When Ti-doped monoclinic Hf₀.₇₅Zr₀.₂₅O₂ (P21/c) with 3.12% of cation sites substituted (0 GPa, Hf₂₃Zr₈TiO₆₄ quasirandom supercell, single configuration) is calculated with r²SCAN+rVV10, the effective number of nearest neighbors of Ti is 5.9, the average first-shell bond length of Ti is 2.018 Å, the effective number of nearest neighbors of Hf is 6.7, the average first-shell bond length of Hf is 2.126 Å, the effective number of nearest neighbors of Zr is 6.7 and the average first-shell bond length of Zr is 2.137 Å.
When the 8-formula-unit perovskite BaTiO₃ cell containing 1 Al in place of Ti and 1 H on interstitial sites (most stable configuration found, fully relaxed cell, P1 symmetry) is calculated with r²SCAN+rVV10 (remark: not checked against measurements), the effective number of neighbours coordinating titanium is 5.2, the largest titanium shift from the ideal position is 0.28 Å, the average bond length dav of Al is 1.971 Å, the shortest Al bond length is 1.929 Å, the effective number of neighbours coordinating aluminum is 5.9 and the largest aluminum shift from the ideal position is 0.07 Å.